First-principles data

Formula	Symmetry	Case	Theory	Result
TiCoSn	P63/mmc	-	r2SCAN-L	density of states within about 0.2 eV of the Fermi level 0.840 states/eV per atom
VHf2TaC4	R-3m	(11-20)-oriented surface, 4.7 Å film	HSE	density of states within about 0.2 eV of the Fermi level 0.327 states/eV per atom
ScNi8P2	C2/m	(001) surface, 13.4 Å film	r²SCAN	density of states within about 0.2 eV of the Fermi level 0.653 states/eV per atom
RuRhZnSn	F-43m	(110)-oriented surface, 4.4 Å film	GGA-PBEsol	density of states within about 0.2 eV of the Fermi level 1.590 states/eV per atom
Pt3Cu4	C2/m	(100) surface, 10.4 Å film	GGA-PBEsol	density of states within about 0.2 eV of the Fermi level 0.649 states/eV per atom
Sc4Ni2ZnGa	R-3m	-	HSEsol	density of states within about 0.2 eV of the Fermi level 0.511 states/eV per atom
Sc4RuCo	I422	(100) surface, 9.4 Å film	r²SCAN	density of states within about 0.2 eV of the Fermi level 0.810 states/eV per atom
ZrAg2In	Fm-3m	-	HISS	density of states within about 0.2 eV of the Fermi level 0.292 states/eV per atom; mean Fermi velocity 8.326 10⁵ m/s